First-principles data

Crystal	System	Method	Remark	Isotropic component of the ¹⁷⁷Hf hyperfine tensor [MHz]	¹⁷⁷Hf anisotropic hyperfine parameter b (A∥ = a + 2b) [MHz]
m-HfO2	substitutional indium impurity at the hafnium site (In_Hf), charge 0, spin 1/2, about C1 symmetry, nucleus: Hf with 7 O at 2.05 to 2.25 Å, 2.11 Å from the atom with the most spin	HSE06 hybrid DFT	a lower, rearranged state exists; the isotropic part lacks core polarization	-15.9	-0.65